Relaxed structures from a DFT study of these cases:
- a C dangling bond (backed by three C) with added H near the interface of SiO2 on diamond(111)
- a C dangling bond (backed by three C) near the interface of SiO2 on diamond(111)

They can include metastable forms and reference structures, such as a clean host or a free molecule. Learned potentials proposed many of the starting structures, and made any amorphous part.

A periodic cell (C200H3O66Si24, charge -1), relaxed in r2SCAN:
293
Lattice="10.0686 0 0 1.2586 10.8996 0 0.5318 0.5294 20.6019" pbc="T T T"
C 0.139 0.127 0.694
C 2.674 0.12 0.707
C 5.159 0.104 0.66
C 7.686 0.12 0.685
C 1.392 2.314 0.713
C 3.913 2.31 0.683
C 6.425 2.302 0.686
C 8.964 2.305 0.734
C 2.639 4.505 0.729
C 5.166 4.498 0.693
C 7.696 4.48 0.696
C 8.931 6.642 0.737
C 1.378 6.658 0.685
C 3.898 6.695 0.718
C 6.423 6.685 0.705
C 2.669 8.849 0.679
C 5.167 8.843 0.711
C 7.666 8.828 0.702
C 10.198 8.838 0.681
C 10.202 4.483 0.754
C 2.657 1.576 1.212
C 5.166 1.57 1.172
C 7.688 1.573 1.214
C 10.21 1.577 1.223
C 3.911 3.767 1.212
C 6.424 3.76 1.2
C 8.952 3.761 1.247
C 5.163 5.95 1.231
C 7.674 5.934 1.215
C 10.199 5.928 1.245
C 2.643 5.954 1.212
C 1.398 8.12 1.184
C 3.938 8.146 1.207
C 6.391 8.137 1.21
C 8.933 8.112 1.215
C 2.658 10.298 1.223
C 5.173 10.259 1.194
C 7.68 10.292 1.211
C 10.203 10.294 1.188
C 1.385 3.766 1.25
C 5.166 1.576 2.74
C 1.394 8.118 2.747
C 10.202 10.293 2.744
C 2.655 1.581 2.759
C 7.684 1.575 2.755
C 10.208 1.577 2.763
C 1.394 3.759 2.779
C 3.911 3.761 2.757
C 6.424 3.759 2.753
C 8.94 3.758 2.776
C 2.644 5.947 2.761
C 5.165 5.943 2.765
C 7.679 5.934 2.762
C 10.203 5.941 2.775
C 3.9 8.122 2.761
C 6.431 8.116 2.762
C 8.941 8.117 2.759
C 2.655 10.298 2.76
C 5.173 10.308 2.755
C 7.682 10.297 2.754
C 8.944 0.848 3.266
C 1.396 0.852 3.274
C 3.912 0.854 3.273
C 6.424 0.851 3.264
C 2.653 3.033 3.28
C 5.167 3.03 3.264
C 7.681 3.03 3.274
C 10.202 3.03 3.286
C 1.392 5.215 3.287
C 3.906 5.215 3.272
C 6.422 5.212 3.275
C 8.94 5.212 3.283
C 2.649 7.396 3.277
C 5.165 7.397 3.274
C 7.682 7.391 3.278
C 10.203 7.395 3.274
C 1.393 9.571 3.263
C 3.913 9.574 3.272
C 6.425 9.572 3.271
C 8.943 9.571 3.267
C 8.942 0.849 4.811
C 1.394 0.852 4.815
C 3.911 0.858 4.817
C 6.424 0.852 4.811
C 2.653 3.033 4.822
C 5.166 3.03 4.814
C 7.681 3.03 4.815
C 10.201 3.03 4.822
C 1.393 5.214 4.823
C 3.907 5.213 4.815
C 6.423 5.211 4.815
C 8.942 5.213 4.819
C 2.647 7.393 4.817
C 5.166 7.393 4.814
C 7.687 7.39 4.817
C 10.204 7.394 4.817
C 1.392 9.571 4.809
C 3.91 9.575 4.814
C 6.428 9.574 4.812
C 8.944 9.572 4.812
C 1.393 2.304 5.333
C 3.909 2.307 5.337
C 6.424 2.303 5.33
C 8.94 2.301 5.329
C 2.652 4.487 5.336
C 5.164 4.484 5.328
C 7.681 4.485 5.327
C 10.202 4.486 5.331
C 1.393 6.668 5.336
C 3.907 6.665 5.33
C 6.425 6.667 5.328
C 8.944 6.666 5.331
C 2.649 8.847 5.326
C 5.169 8.847 5.326
C 7.686 8.848 5.326
C 10.204 8.846 5.329
C 3.91 11.028 5.33
C 6.427 11.027 5.328
C 8.942 11.025 5.327
C 11.46 11.024 5.324
C 1.391 2.304 6.875
C 3.906 2.308 6.884
C 6.423 2.303 6.874
C 8.939 2.301 6.871
C 2.651 4.488 6.88
C 5.165 4.485 6.872
C 7.683 4.486 6.863
C 10.202 4.486 6.867
C 1.394 6.666 6.878
C 3.908 6.664 6.872
C 6.428 6.667 6.868
C 8.946 6.664 6.869
C 2.65 8.847 6.866
C 5.17 8.848 6.864
C 7.688 8.848 6.866
C 10.206 8.845 6.873
C 3.908 11.028 6.871
C 6.426 11.027 6.87
C 8.941 11.024 6.874
C 11.46 11.024 6.866
C 2.645 1.58 7.397
C 5.164 1.579 7.393
C 7.68 1.574 7.394
C 10.2 1.575 7.385
C 1.392 3.76 7.383
C 3.906 3.762 7.401
C 6.424 3.759 7.378
C 8.94 3.756 7.372
C 2.65 5.941 7.399
C 5.17 5.936 7.384
C 7.682 5.94 7.381
C 10.206 5.939 7.385
C 1.397 8.117 7.395
C 3.907 8.119 7.372
C 6.434 8.126 7.381
C 8.946 8.118 7.377
C 2.647 10.301 7.38
C 5.17 10.3 7.379
C 7.682 10.301 7.389
C 10.203 10.297 7.385
C 5.159 1.58 8.94
C 10.196 1.577 8.93
C 1.388 3.76 8.918
C 6.426 3.76 8.913
C 8.941 3.765 8.901
C 5.177 5.941 8.927
C 7.692 5.935 8.922
C 10.198 5.934 8.924
C 3.913 8.131 8.9
C 6.438 8.126 8.925
C 8.947 8.115 8.91
C 2.655 10.294 8.918
C 5.159 10.296 8.914
C 7.682 10.3 8.941
C 10.201 10.295 8.928
C 2.641 1.579 8.953
C 7.68 1.577 8.95
C 3.905 3.762 8.96
C 2.649 5.942 8.958
C 1.4 8.114 8.955
C 3.889 0.848 9.443
C 5.162 3.032 9.449
C 7.696 3.035 9.428
C 10.184 3.034 9.418
C 6.439 5.216 9.446
C 8.944 5.208 9.409
C 5.184 7.412 9.396
C 7.69 7.382 9.441
C 10.208 7.379 9.444
C 1.399 9.564 9.446
C 3.91 9.572 9.405
C 8.943 9.572 9.433
C 1.386 0.844 9.458
C 6.418 0.854 9.471
C 8.935 0.851 9.451
C 2.641 3.034 9.47
C 1.38 5.215 9.457
C 3.913 5.218 9.462
C 2.668 7.403 9.467
C 6.416 9.575 9.455
H 8.941 5.199 10.494
H 3.91 9.566 10.49
O 3.827 0.826 10.849
O 7.747 3.056 10.832
O 10.129 3.05 10.819
O 5.232 7.476 10.777
O 8.945 9.576 10.846
O 1.396 0.81 10.888
O 8.916 0.846 10.859
O 6.401 0.856 10.901
O 2.627 3.039 10.892
O 5.159 3.027 10.866
O 1.325 5.221 10.885
O 3.934 5.234 10.889
O 6.487 5.214 10.881
O 7.71 7.337 10.862
O 10.212 7.332 10.858
O 2.719 7.458 10.902
O 1.436 9.537 10.864
O 6.369 9.572 10.888
Si 1.32 3.737 11.525
Si 6.462 3.718 11.504
Si 4.032 6.727 11.498
Si 8.966 8.112 11.502
Si 11.421 10.999 11.536
Si 6.356 11.049 11.553
O 4.46 6.815 13.026
O 1.07 3.646 13.093
O 6.546 3.587 13.086
O 9.025 8.261 13.083
O 11.325 10.933 13.126
O 6.186 11.093 13.152
O 7.173 6.785 14.088
Si 5.547 6.565 14.201
Si 5.838 3.622 14.541
Si 8.481 7.706 14.493
Si 4.901 0.78 14.679
O 4.765 2.41 14.66
Si 0.824 3.336 14.656
O 5.152 5.068 14.679
Si 11.5 11.143 14.722
O 0.74 1.747 14.939
O 9.492 3.928 15.217
O 9.748 6.939 15.184
O 6.365 0.554 15.289
O 2.098 4.053 15.34
O 5.131 7.63 15.305
O 2.567 10.142 15.278
O 8.168 8.941 15.502
O 10.119 10.821 15.505
O 5.026 10.952 15.587
O 6.967 3.608 15.68
Si 8.624 10.427 16.012
Si 8.334 4.129 16.339
Si 3.757 10.27 16.371
O 3.193 6.28 16.499
Si 2.365 4.906 16.686
Si 9.843 6.473 16.749
Si 4.411 7.329 16.708
O 8.408 5.681 16.872
O 3.966 8.828 17.084
O 10.955 5.367 17.165
O 10.26 7.768 17.649
O 8.424 10.612 17.601
O 3.269 11.152 17.636
O 8.469 3.254 17.679
O 3.099 3.853 17.67
O 5.512 6.651 17.673
Si 10.629 7.869 19.233
Si 8.238 10.765 19.202
Si 3.221 10.886 19.232
Si 8.288 3.491 19.251
Si 3.178 3.617 19.255
Si 5.67 6.556 19.267
O 5.69 0.604 19.828
O 1.864 7.135 19.849
O 3.218 9.392 19.85
O 10.714 9.356 19.845
O 0.667 0.674 19.889
O 3.237 0.676 19.9
O 8.228 0.65 19.869
O 6.965 2.826 19.871
O 9.565 2.843 19.944
O 1.891 2.893 19.893
O 4.452 2.86 19.862
O 5.692 5.048 19.865
O 8.287 4.991 19.866
O 3.12 5.071 19.927
O 9.436 7.095 19.946
O 6.965 7.238 19.89
O 4.399 7.258 19.917
O 8.2 9.319 19.888
H 10.735 5.01 20.272

A periodic cell (C200H3O66Si24, charge +1), relaxed in r2SCAN:
293
Lattice="10.0686 0 0 1.2586 10.8996 0 0.5318 0.5294 20.6019" pbc="T T T"
C 0.134 0.132 0.692
C 2.654 0.126 0.703
C 5.18 0.107 0.653
C 7.691 0.125 0.684
C 1.391 2.316 0.704
C 3.912 2.308 0.672
C 6.429 2.3 0.678
C 8.963 2.308 0.728
C 2.641 4.502 0.722
C 5.167 4.49 0.692
C 7.694 4.476 0.688
C 10.202 4.484 0.746
C 8.931 6.642 0.727
C 1.378 6.659 0.676
C 3.905 6.677 0.715
C 6.416 6.667 0.699
C 7.681 8.842 0.697
C 10.198 8.84 0.669
C 2.656 8.865 0.674
C 5.167 8.845 0.959
C 2.655 1.579 1.211
C 5.168 1.572 1.167
C 7.689 1.575 1.214
C 10.209 1.581 1.221
C 1.385 3.767 1.245
C 3.91 3.764 1.21
C 6.424 3.758 1.199
C 8.952 3.762 1.244
C 5.163 5.942 1.236
C 7.675 5.931 1.211
C 10.199 5.928 1.24
C 2.642 5.951 1.21
C 1.395 8.119 1.182
C 3.914 8.132 1.201
C 6.416 8.122 1.2
C 8.937 8.112 1.214
C 2.652 10.302 1.23
C 5.174 10.287 1.185
C 7.687 10.295 1.217
C 10.203 10.295 1.188
C 5.169 1.575 2.736
C 1.392 8.121 2.744
C 10.202 10.295 2.744
C 2.652 1.582 2.756
C 7.685 1.575 2.754
C 10.207 1.579 2.761
C 1.393 3.758 2.775
C 3.911 3.759 2.756
C 6.424 3.756 2.751
C 8.94 3.759 2.772
C 2.644 5.944 2.758
C 5.165 5.937 2.769
C 7.677 5.931 2.758
C 10.203 5.941 2.77
C 3.909 8.126 2.804
C 6.421 8.121 2.803
C 8.944 8.119 2.756
C 2.649 10.301 2.764
C 5.171 10.297 2.8
C 7.687 10.3 2.758
C 8.944 0.849 3.267
C 1.394 0.854 3.277
C 3.911 0.859 3.266
C 6.425 0.852 3.267
C 2.652 3.034 3.279
C 5.167 3.03 3.264
C 7.682 3.03 3.274
C 10.202 3.031 3.284
C 1.391 5.214 3.284
C 3.905 5.213 3.274
C 6.423 5.209 3.277
C 8.941 5.212 3.281
C 2.643 7.393 3.271
C 5.165 7.392 3.287
C 7.687 7.387 3.271
C 10.203 7.393 3.272
C 1.39 9.571 3.267
C 3.909 9.576 3.286
C 6.429 9.574 3.284
C 8.945 9.571 3.27
C 8.942 0.85 4.811
C 1.392 0.854 4.817
C 3.91 0.854 4.821
C 6.425 0.853 4.813
C 2.652 3.032 4.821
C 5.166 3.029 4.814
C 7.681 3.029 4.815
C 10.2 3.03 4.82
C 1.393 5.214 4.821
C 3.906 5.211 4.816
C 6.424 5.209 4.816
C 8.941 5.213 4.816
C 2.649 7.394 4.821
C 5.166 7.391 4.831
C 7.684 7.393 4.819
C 10.204 7.395 4.815
C 1.39 9.572 4.811
C 3.907 9.576 4.832
C 6.429 9.575 4.829
C 8.945 9.573 4.814
C 1.391 2.305 5.334
C 3.908 2.308 5.335
C 6.424 2.303 5.331
C 8.94 2.301 5.329
C 2.65 4.487 5.336
C 5.164 4.483 5.329
C 7.682 4.484 5.328
C 10.201 4.486 5.33
C 1.392 6.667 5.333
C 3.905 6.663 5.333
C 6.426 6.664 5.332
C 8.945 6.665 5.328
C 2.646 8.846 5.33
C 5.169 8.847 5.333
C 7.688 8.847 5.33
C 10.204 8.845 5.33
C 3.909 11.03 5.334
C 6.427 11.029 5.332
C 8.942 11.025 5.329
C 11.459 11.025 5.327
C 1.39 2.305 6.875
C 3.905 2.307 6.885
C 6.423 2.303 6.875
C 8.939 2.301 6.871
C 2.65 4.487 6.88
C 5.164 4.484 6.872
C 7.682 4.485 6.864
C 10.201 4.486 6.866
C 1.394 6.667 6.877
C 3.907 6.664 6.876
C 6.428 6.666 6.872
C 8.944 6.665 6.867
C 2.648 8.847 6.871
C 5.169 8.848 6.872
C 7.688 8.848 6.871
C 10.205 8.845 6.874
C 3.907 11.029 6.876
C 6.425 11.028 6.875
C 8.941 11.025 6.875
C 11.458 11.025 6.868
C 2.644 1.581 7.399
C 5.164 1.58 7.395
C 7.679 1.575 7.395
C 10.199 1.576 7.386
C 1.391 3.761 7.382
C 3.905 3.761 7.4
C 6.423 3.759 7.379
C 8.94 3.756 7.372
C 2.648 5.941 7.399
C 5.17 5.936 7.385
C 7.682 5.939 7.381
C 10.205 5.939 7.383
C 1.396 8.117 7.396
C 3.906 8.119 7.375
C 6.434 8.125 7.384
C 8.946 8.117 7.378
C 2.646 10.301 7.382
C 5.169 10.301 7.382
C 7.682 10.301 7.391
C 10.202 10.297 7.386
C 5.159 1.581 8.941
C 10.195 1.578 8.929
C 1.387 3.761 8.916
C 6.426 3.76 8.912
C 8.94 3.765 8.9
C 5.176 5.941 8.927
C 7.692 5.935 8.922
C 10.197 5.934 8.922
C 3.912 8.131 8.902
C 6.437 8.125 8.927
C 8.946 8.115 8.91
C 2.654 10.294 8.919
C 5.157 10.296 8.916
C 7.681 10.301 8.942
C 10.2 10.296 8.927
C 2.64 1.58 8.953
C 7.679 1.577 8.951
C 3.904 3.762 8.957
C 2.647 5.942 8.957
C 1.399 8.114 8.955
C 3.888 0.849 9.445
C 5.161 3.033 9.45
C 7.696 3.036 9.43
C 10.184 3.034 9.418
C 6.438 5.216 9.445
C 8.943 5.208 9.407
C 5.183 7.412 9.399
C 7.69 7.382 9.443
C 10.207 7.379 9.444
C 1.398 9.564 9.448
C 3.909 9.572 9.406
C 8.942 9.572 9.434
C 1.385 0.844 9.459
C 6.418 0.854 9.472
C 8.934 0.851 9.452
C 2.64 3.034 9.47
C 1.379 5.214 9.456
C 3.912 5.217 9.461
C 2.666 7.402 9.468
C 6.416 9.575 9.457
H 8.942 5.199 10.493
H 3.908 9.566 10.49
O 3.826 0.826 10.847
O 10.129 3.05 10.815
O 7.745 3.059 10.832
O 5.229 7.475 10.777
O 8.944 9.577 10.842
O 1.396 0.81 10.885
O 8.915 0.847 10.856
O 6.401 0.856 10.898
O 2.626 3.039 10.886
O 5.158 3.028 10.863
O 1.324 5.221 10.88
O 3.932 5.232 10.883
O 6.485 5.216 10.875
O 7.709 7.338 10.859
O 10.211 7.332 10.854
O 2.716 7.456 10.898
O 1.435 9.537 10.861
O 6.369 9.573 10.885
Si 1.32 3.736 11.523
Si 6.459 3.723 11.504
Si 4.029 6.723 11.497
Si 8.967 8.113 11.501
Si 11.42 11 11.535
Si 6.356 11.05 11.553
O 4.459 6.797 13.024
O 1.071 3.637 13.088
O 6.535 3.608 13.087
O 9.025 8.267 13.081
O 11.325 10.933 13.124
O 6.19 11.094 13.151
O 7.174 6.781 14.089
Si 5.55 6.563 14.194
Si 5.833 3.629 14.542
Si 8.481 7.702 14.483
Si 0.83 3.328 14.647
Si 4.902 0.789 14.67
O 4.762 2.416 14.661
O 5.156 5.079 14.712
Si 11.502 11.143 14.716
O 0.75 1.741 14.948
O 9.504 3.926 15.22
O 9.747 6.93 15.176
O 6.36 0.558 15.298
O 2.104 4.052 15.332
O 5.129 7.648 15.287
O 2.561 10.131 15.282
O 8.173 8.933 15.505
O 10.124 10.823 15.511
O 5.03 10.959 15.588
O 6.967 3.596 15.68
Si 8.628 10.423 15.985
Si 8.335 4.121 16.323
Si 3.764 10.27 16.347
O 3.191 6.292 16.506
Si 2.367 4.911 16.664
Si 9.844 6.459 16.73
Si 4.407 7.342 16.678
O 8.412 5.669 16.882
O 3.985 8.84 17.097
O 10.965 5.369 17.171
O 10.256 7.763 17.642
O 8.427 10.6 17.595
O 3.277 11.156 17.627
O 8.469 3.244 17.672
O 3.109 3.863 17.662
O 5.508 6.662 17.662
Si 8.291 3.493 19.233
Si 3.178 3.623 19.235
Si 5.667 6.532 19.236
Si 10.63 7.859 19.21
Si 8.262 10.772 19.172
Si 3.205 10.9 19.204
O 5.684 0.571 19.833
O 1.87 7.142 19.848
O 10.713 9.351 19.84
O 3.243 0.65 19.907
O 8.23 0.649 19.874
O 0.666 0.672 19.892
O 6.968 2.82 19.869
O 9.563 2.845 19.942
O 1.899 2.886 19.888
O 4.447 2.854 19.859
O 5.692 5.046 19.868
O 8.276 4.993 19.864
O 3.129 5.074 19.925
O 9.431 7.103 19.942
O 4.423 7.282 19.923
O 6.938 7.264 19.894
O 8.178 9.327 19.895
O 3.246 9.403 19.858
H 10.733 5.009 20.263

A periodic cell (C200H3O66Si24, charge +1), relaxed in HSE06:
293
Lattice="10.0686 0 0 1.2586 10.8996 0 0.5318 0.5294 20.6019" pbc="T T T"
C 0.134 0.131 0.707
C 2.652 0.126 0.719
C 5.18 0.108 0.667
C 7.689 0.124 0.699
C 1.389 2.317 0.722
C 3.909 2.31 0.688
C 6.428 2.302 0.694
C 8.96 2.309 0.743
C 2.639 4.501 0.74
C 5.164 4.493 0.709
C 7.693 4.476 0.706
C 8.929 6.642 0.747
C 1.375 6.659 0.694
C 3.903 6.676 0.735
C 6.413 6.667 0.718
C 7.68 8.844 0.713
C 10.197 8.838 0.685
C 2.654 8.865 0.691
C 10.2 4.484 0.768
C 5.165 8.846 1
C 2.654 1.58 1.227
C 5.167 1.573 1.182
C 7.688 1.575 1.228
C 10.207 1.581 1.234
C 3.909 3.764 1.227
C 6.423 3.759 1.216
C 7.673 5.931 1.229
C 2.639 5.95 1.228
C 1.393 8.119 1.199
C 3.909 8.131 1.222
C 6.418 8.121 1.22
C 8.935 8.112 1.23
C 2.651 10.302 1.245
C 5.173 10.292 1.201
C 7.686 10.296 1.232
C 10.202 10.294 1.202
C 1.384 3.766 1.263
C 8.95 3.762 1.26
C 5.161 5.943 1.254
C 10.197 5.928 1.259
C 5.168 1.576 2.745
C 2.651 1.582 2.767
C 7.683 1.575 2.764
C 10.205 1.579 2.771
C 1.392 3.758 2.787
C 3.909 3.759 2.766
C 6.423 3.757 2.762
C 8.938 3.758 2.783
C 2.642 5.943 2.769
C 5.164 5.937 2.781
C 7.676 5.931 2.77
C 10.202 5.94 2.783
C 1.391 8.121 2.754
C 3.909 8.127 2.814
C 6.42 8.122 2.814
C 8.943 8.12 2.767
C 2.649 10.301 2.775
C 5.171 10.296 2.808
C 7.686 10.3 2.768
C 10.201 10.295 2.753
C 8.943 0.849 3.274
C 1.393 0.855 3.284
C 3.911 0.86 3.273
C 6.424 0.852 3.274
C 2.652 3.033 3.288
C 5.166 3.03 3.272
C 7.68 3.03 3.282
C 10.2 3.031 3.292
C 1.39 5.214 3.293
C 3.903 5.213 3.283
C 6.421 5.209 3.286
C 8.94 5.211 3.289
C 2.642 7.393 3.28
C 5.164 7.391 3.298
C 7.687 7.387 3.28
C 10.202 7.393 3.281
C 1.389 9.571 3.274
C 3.907 9.577 3.295
C 6.429 9.575 3.293
C 8.944 9.571 3.277
C 8.941 0.849 4.813
C 1.392 0.854 4.819
C 3.91 0.854 4.822
C 6.424 0.853 4.814
C 2.651 3.032 4.824
C 5.166 3.029 4.816
C 7.68 3.029 4.818
C 10.2 3.03 4.823
C 1.393 5.213 4.824
C 3.905 5.211 4.819
C 6.423 5.209 4.82
C 8.94 5.212 4.819
C 2.649 7.394 4.822
C 5.166 7.391 4.833
C 7.683 7.392 4.821
C 10.203 7.395 4.818
C 1.389 9.572 4.813
C 3.907 9.576 4.833
C 6.429 9.575 4.83
C 8.945 9.573 4.816
C 1.391 2.305 5.334
C 3.907 2.307 5.336
C 6.423 2.303 5.331
C 8.939 2.301 5.329
C 2.65 4.487 5.337
C 5.163 4.483 5.329
C 7.681 4.484 5.328
C 10.201 4.486 5.33
C 1.392 6.667 5.333
C 3.905 6.662 5.334
C 6.426 6.665 5.332
C 8.944 6.665 5.328
C 2.646 8.847 5.33
C 5.168 8.847 5.333
C 7.688 8.847 5.33
C 10.204 8.845 5.33
C 3.908 11.031 5.334
C 6.427 11.029 5.332
C 8.941 11.025 5.328
C 11.458 11.025 5.326
C 1.39 2.305 6.87
C 3.905 2.306 6.879
C 6.423 2.303 6.869
C 8.939 2.301 6.865
C 2.65 4.487 6.875
C 5.164 4.483 6.867
C 7.683 4.485 6.858
C 10.201 4.486 6.86
C 1.394 6.667 6.871
C 3.907 6.663 6.87
C 6.428 6.667 6.866
C 8.944 6.665 6.862
C 2.648 8.846 6.864
C 5.17 8.848 6.866
C 7.688 8.848 6.865
C 10.206 8.844 6.868
C 3.907 11.029 6.87
C 6.426 11.028 6.869
C 8.941 11.024 6.869
C 11.458 11.025 6.862
C 2.644 1.581 7.392
C 5.164 1.58 7.387
C 7.679 1.574 7.387
C 10.199 1.576 7.379
C 1.391 3.76 7.375
C 3.905 3.761 7.394
C 6.424 3.759 7.37
C 8.941 3.756 7.364
C 2.649 5.941 7.392
C 5.17 5.936 7.377
C 7.682 5.939 7.372
C 10.206 5.939 7.374
C 1.397 8.117 7.389
C 3.906 8.118 7.367
C 6.434 8.125 7.376
C 8.946 8.117 7.37
C 2.646 10.301 7.373
C 5.169 10.302 7.374
C 7.682 10.301 7.383
C 10.202 10.297 7.378
C 2.64 1.58 8.941
C 5.159 1.58 8.927
C 7.68 1.576 8.936
C 10.196 1.577 8.917
C 1.387 3.76 8.904
C 3.904 3.762 8.945
C 6.426 3.76 8.898
C 8.941 3.764 8.886
C 2.649 5.942 8.943
C 5.177 5.94 8.913
C 7.692 5.935 8.907
C 10.198 5.934 8.907
C 1.4 8.114 8.94
C 3.913 8.13 8.888
C 6.438 8.126 8.914
C 8.947 8.114 8.896
C 2.654 10.294 8.905
C 5.159 10.297 8.902
C 7.681 10.3 8.928
C 10.201 10.295 8.914
C 1.385 0.843 9.446
C 3.889 0.849 9.431
C 8.936 0.85 9.437
C 5.163 3.033 9.435
C 7.696 3.035 9.412
C 10.185 3.034 9.405
C 1.379 5.214 9.442
C 3.913 5.219 9.448
C 6.439 5.214 9.431
C 8.944 5.208 9.388
C 5.184 7.412 9.383
C 7.692 7.382 9.428
C 10.208 7.379 9.428
C 1.399 9.564 9.432
C 3.909 9.572 9.387
C 6.416 9.576 9.443
C 8.943 9.571 9.419
C 6.417 0.853 9.457
C 2.639 3.035 9.457
C 2.669 7.402 9.454
H 8.943 5.2 10.473
H 3.909 9.566 10.471
O 3.829 0.825 10.825
O 8.919 0.843 10.834
O 5.163 3.03 10.838
O 7.747 3.057 10.805
O 10.132 3.053 10.796
O 6.488 5.21 10.849
O 7.714 7.338 10.835
O 10.21 7.332 10.829
O 5.23 7.476 10.754
O 1.435 9.538 10.836
O 8.945 9.572 10.819
O 1.393 0.807 10.862
O 6.398 0.854 10.873
O 2.622 3.042 10.866
O 1.325 5.22 10.854
O 3.935 5.237 10.86
O 2.723 7.455 10.875
O 6.369 9.578 10.861
Si 1.32 3.742 11.505
Si 6.465 3.719 11.48
Si 4.035 6.725 11.479
Si 8.969 8.11 11.48
Si 11.42 10.995 11.515
Si 6.356 11.051 11.534
O 4.474 6.804 13.004
O 6.551 3.594 13.06
O 1.076 3.664 13.075
O 9.033 8.259 13.061
O 11.323 10.919 13.105
O 6.197 11.099 13.135
O 7.184 6.797 14.075
Si 5.565 6.562 14.173
Si 5.858 3.621 14.518
Si 8.492 7.713 14.47
O 4.781 2.416 14.642
Si 0.835 3.332 14.631
Si 4.888 0.788 14.656
O 5.186 5.072 14.674
Si 11.482 11.15 14.695
O 0.737 1.745 14.903
O 9.521 3.926 15.231
O 9.753 6.95 15.177
O 6.323 0.543 15.324
O 2.115 4.024 15.335
O 5.147 7.624 15.286
O 2.527 10.146 15.297
O 8.188 8.941 15.493
O 10.1 10.855 15.492
O 4.994 10.972 15.557
O 6.989 3.595 15.659
Si 8.619 10.429 15.992
Si 8.346 4.122 16.325
Si 3.748 10.272 16.34
O 3.221 6.261 16.495
Si 2.376 4.896 16.659
Si 9.854 6.466 16.724
Si 4.415 7.331 16.671
O 8.428 5.671 16.871
O 10.98 5.381 17.145
O 3.974 8.83 17.061
O 8.433 10.595 17.609
O 3.29 11.136 17.646
O 8.452 3.265 17.689
O 3.092 3.86 17.685
O 5.503 6.682 17.689
O 10.258 7.748 17.666
Si 10.626 7.853 19.234
Si 8.263 10.77 19.188
Si 3.208 10.896 19.224
Si 8.286 3.498 19.253
Si 3.171 3.625 19.258
Si 5.662 6.538 19.26
O 3.242 0.646 19.931
O 5.688 0.568 19.856
O 8.226 0.646 19.897
O 0.67 0.668 19.914
O 6.968 2.824 19.894
O 1.899 2.888 19.917
O 4.44 2.859 19.884
O 8.273 4.992 19.894
O 5.689 5.055 19.895
O 1.864 7.142 19.879
O 6.93 7.267 19.922
O 8.174 9.33 19.919
O 10.71 9.342 19.867
O 3.248 9.405 19.885
O 9.557 2.849 19.962
O 3.126 5.072 19.952
O 9.429 7.103 19.97
O 4.421 7.283 19.953
H 10.732 5.01 20.286
